DFT results

FeNaO₃ (R3̄) was studied in DFT (r2SCAN), where its theoretical band gap equals 1.5 eV.
CuNiPt₆ (I4/mmm) was studied in PBEsol+DMFT, where its theoretical band gap equals 0.0 eV.
F₆GaK₃ (I4/m) (at the lattice parameters of K₃AlF₆) was studied in DFT (PBEsol), where its theoretical band gap equals 6.3 eV.
TiSnPtSe6 (P312) (at 2 GPa) was studied in LAK, where its theoretical band gap equals 0.3 eV.
Within vdW-DF-cx, AgIn8Bi2 (C2/m) (-3.6% biaxial strain in the (100) plane, other dimensions held) is found to have a theoretical band gap of 0.0 eV.
Within DFT-LDA, AgMoPt (Cmmm) is found to have a theoretical band gap of 0.0 eV.
Within optB88-vdW, C₃H₆N₁₀O₃ (P1) (external pressure of 4 GPa) is found to have a theoretical band gap of 1.1 eV.
Within hybrid DFT (HSE06), KScSe₂ (P3m1) is found to have a theoretical band gap of 2.6 eV.
Within OFR2, WCo2Pt (I-4m2) (spins alternating (100) planes) is found to have a theoretical band gap of 0.0 eV.
Within hybrid DFT (HSE06), Cs₂F₅Ni (P4/mmm) is found to have a theoretical band gap of 3.7 eV.
CuCd2InS4 (Cm) was studied in HSE12, where its theoretical band gap equals 1.5 eV.
Within hybrid DFT (HSE06), Sc3AlSe3S3 (R3) is found to have a theoretical band gap of 2.1 eV.